Formula	Space group	System	Functional	Remark	E_f [eV]
BaCa2LaAg4	R-3m	neutral La-on-Ca antisite, 32-atom cell, from the pure elements	r2SCAN+D3(BJ)-ATM	-	0.21
Ti3Zn2N	P4_132, cubic	neutral missing zinc atom, 24 atoms per supercell, pure elements as reference	MS0	doubtful: it includes the strain energy of another functional's geometry	2.46
La2Pd4AuSb3	P-4m2, tetragonal	neutral antimony self-interstitial, 30 atoms per supercell, pure elements as reference	PBEsol	-	1.45
fcc Zr	-	neutral zirconium self-interstitial, 27 atoms per supercell, pure elements as reference	r2SCAN	-	3.86
Sr2MgIr4Ge3	P-4m2	neutral H interstitial, 30-atom cell, from the pure elements	r2SCAN+rVV10+SOC	doubtful: it includes the strain energy of another functional's geometry	-0.02
ZrIr2Pd	P4/mmm	neutral Ir-on-Zr antisite, 32-atom cell, from the pure elements	MACE-MPA-0 (machine-learned potential)	-	3.91
Zn8S3Te5	Pm, monoclinic	neutral missing zinc atom (site 7 of 8), 32 atoms per supercell, pure elements as reference	r2SCAN	-	2.54
LaMn2BSi2	P4/mmm, tetragonal	neutral silicon-on-manganese antisite, 24 atoms per supercell, pure elements as reference	HSE06	doubtful: it includes the strain energy of another functional's geometry	1.89
PtSeTe	P-3m1, trigonal	neutral tellurium-on-platinum antisite (next to 3 Se and 3 Te), 36 atoms per supercell, pure elements as reference	HSE06+D3(BJ)	doubtful: it includes the strain energy of another functional's geometry	1.66
PdAu2Sn2	C2/c, monoclinic	neutral missing gold atom, 30 atoms per supercell, pure elements as reference	PBEsol	-	0.45
InGa7P5As3	Cm	neutral As vacancy (site 1 of 3), 32-atom cell, from the pure elements	HSE06	doubtful: it includes the strain energy of another functional's geometry	3.58
Ag2ZnCl4	I-4, tetragonal	neutral silver-on-zinc antisite, 35 atoms per supercell, pure elements as reference	SOGGA11	doubtful: it includes the strain energy of another functional's geometry	2.82
CsRbMg2Bi2	P4mm, tetragonal	neutral missing bismuth atom (site 2 of 2), 48 atoms per supercell, pure elements as reference	MS0	doubtful: it includes the strain energy of another functional's geometry	2.92
WB4	P6_3/mmc, hexagonal	neutral missing tungsten atom, in the tungsten-rich limit, using a cell of 40 atoms	SevenNet-0 (machine-learned potential)	-	3.63
InAl5N5P	Cm	neutral N vacancy (site 2 of 5), 36-atom cell, from the pure elements	r2SCAN+SOC	-	5.03
Nb5Pt4Cu	P4/mmm	neutral Nb vacancy (site 3 of 3), 40-atom cell, from the pure elements	r2SCAN+SOC	doubtful: it includes the strain energy of another functional's geometry	2.43
LaZrNi8B2	P6/mmm, hexagonal	neutral missing boron atom, 36 atoms per supercell, pure elements as reference	r2SCAN+rVV10	-	1.16
Mg3BN3	P4/mmm, tetragonal	neutral missing magnesium atom (5-fold site), 56 atoms per supercell, pure elements as reference	r2SCAN+rVV10	-	3.35
Y2HfIr3	P4/mmm, tetragonal	neutral missing iridium atom (12-fold site), 24 atoms per supercell, pure elements as reference	PBEsol	-	1.30
Hf6Zr2C3N5	Cm, monoclinic	neutral missing carbon atom (site 3 of 3), 48 atoms per supercell, pure elements as reference	r2SCAN	-	2.01
Sn4S3SeTe4	Cm	neutral Sn vacancy (site 3 of 3), 48-atom cell, from the pure elements	r2SCAN+SOC	doubtful: it includes the strain energy of another functional's geometry	1.02
HfGe3Si2N8	R3m, rhombohedral	neutral missing silicon atom (6-fold site), 28 atoms per supercell, pure elements as reference	r2SCAN	-	9.62
LiSbS2	R-3, rhombohedral	neutral copper at an interstitial site, 48 atoms per supercell, pure elements as reference	HSE06	doubtful: it includes the strain energy of another functional's geometry	0.51
Ca6Al2O	C2/m, monoclinic	neutral missing aluminum atom, 36 atoms per supercell, pure elements as reference	PBEsol	-	1.15
Mo2NiAl9	P1, triclinic	neutral aluminum-on-molybdenum antisite (next to 9 Al and 3 Ni), 36 atoms per supercell, pure elements as reference	optB88-vdW	doubtful: it includes the strain energy of another functional's geometry	-0.20
Hf3Zr2Se6Te4	P3m1, trigonal	neutral selenium-on-tellurium antisite (site 1 of 4), 45 atoms per supercell, pure elements as reference	LDA	doubtful: it includes the strain energy of another functional's geometry	-0.70
Y3NiGa3Si2	P31m	neutral Si-on-Ga antisite, 27-atom cell, from the pure elements	r2SCAN	-	0.42
MnSnSb2O8	Cmmm, orthorhombic	neutral missing antimony atom, 24 atoms per supercell, pure elements as reference	WC	not the ground state; doubtful: it includes the strain energy of another functional's geometry	4.01
Sn3GeS4Se4	-	neutral sulfur-on-selenium antisite (site 3 of 4) in a sheet, 36 atoms per supercell, pure elements as reference	PET-MAD-S 1.6 (machine-learned potential)	-	-0.18
HfPd9Bi2	P4/mmm, tetragonal	neutral bismuth self-interstitial, 24 atoms per supercell, pure elements as reference	HSE06	doubtful: it includes the strain energy of another functional's geometry	2.77
NbPt7	C2/m, monoclinic	neutral niobium-on-platinum antisite (next to 12 Pt), in the platinum-rich limit, using a cell of 32 atoms	r2SCAN	-	0.83
ScHfAl4	F-43m, cubic	neutral missing hafnium atom, 48 atoms per supercell, pure elements as reference	BEEF-vdW	doubtful: it includes the strain energy of another functional's geometry	2.57